{"formula": "C15 ZrZn₂ (211)", "sg": "Fd3̄m", "xc": "r²SCAN", "surface energy [J/m²]": 1.73}
{"formula": "Ba₃Ca₃CuSb₂ (0001)", "sg": "P6̄2m", "xc": "r²SCAN", "surface energy [J/m²]": 0.55}
{"formula": "Y₂Pd (012)", "sg": "Pnma", "xc": "PBEsol", "surface energy [J/m²]": 1.23}
{"formula": "RbZnH₂ (001)", "sg": "P4/mbm", "xc": "r²SCAN+rVV10", "surface energy [J/m²]": 0.22}
{"formula": "LiSrSb (102)", "sg": "Pnma", "xc": "r²SCAN+rVV10", "remark": "perhaps lowered by a distortion", "surface energy [J/m²]": 0.76}
{"formula": "AcBr₃ (235̄0)", "sg": "P6₃/m", "xc": "r²SCAN+rVV10", "surface energy [J/m²]": 0.28}
{"formula": "SrZn3Ti4O12", "sg": "Im-3", "case": "(110) surface", "xc": "r²SCAN", "surface energy [J/m²]": 1.26}
{"formula": "ordered Rb₀.₅Na₀.₂₅Li₀.₂₅Sr₀.₂₅Ca₀.₇₅I₃ (001)", "sg": "C2", "xc": "r²SCAN+rVV10", "surface energy [J/m²]": 0.08}
{"formula": "B₄As₃S₄ (101̄3)", "sg": "P3̄", "xc": "r²SCAN+rVV10", "surface energy [J/m²]": 0.89}
{"formula": "Cs₆TlPb₅Br₁₈ (014)", "sg": "P1̄", "xc": "r²SCAN+rVV10", "surface energy [J/m²]": 0.25}
{"formula": "B₁₄As₃P₁₁ (112̄6)", "sg": "R3m", "xc": "r²SCAN+rVV10", "remark": "may be polar", "surface energy [J/m²]": 2.24}
{"formula": "Ni₄GeAs (120)", "sg": "Pmn2₁", "case": "no spin", "xc": "r²SCAN", "surface energy [J/m²]": 1.08}
{"formula": "La6(NH2)2As5", "sg": "C2/m", "case": "(001) surface", "xc": "r²SCAN+D4", "surface energy [J/m²]": 0.16}
{"formula": "LiAl₁₆Te₈S₁₆ (021)", "sg": "Cm", "xc": "r²SCAN", "remark": "perhaps lowered by a distortion", "surface energy [J/m²]": 0.45}
{"formula": "LuHf₂ZrN₅ (010)", "sg": "Cm", "xc": "r²SCAN", "surface energy [J/m²]": 1.55}
{"formula": "α-MoO₃ (201)", "xc": "r²SCAN+U", "surface energy [J/m²]": 0.33}
{"formula": "LiMgCuAl", "sg": "I-4m2", "case": "(103) surface", "xc": "r²SCAN", "surface energy [J/m²]": 1.05}
{"formula": "Y₇Ga₁₆Sb (111)", "sg": "Cm", "case": "another cut", "xc": "r²SCAN", "surface energy [J/m²]": 0.92}
{"formula": "Sc₅HfSe₈ (101)", "sg": "Immm", "xc": "r²SCAN", "surface energy [J/m²]": 0.48}
{"formula": "CsGa₄O(OH)₃F₈ (101̄)", "sg": "P1", "xc": "r²SCAN", "surface energy [J/m²]": 0.65}
{"formula": "AgAuSe", "sg": "C2/m", "case": "(11-1) surface", "xc": "r²SCAN", "remark": "may be polar", "surface energy [J/m²]": 0.36}
{"formula": "Pt₅Si₄ (011)", "sg": "P2₁/m", "xc": "LDA", "surface energy [J/m²]": 1.55}
{"formula": "V₆ReFe (101)", "sg": "I4/mmm", "xc": "r²SCAN", "surface energy [J/m²]": 2.99}
{"formula": "In₂Ti₄N₃ (0001)", "sg": "P3̄m1", "xc": "r²SCAN", "surface energy [J/m²]": 0.51}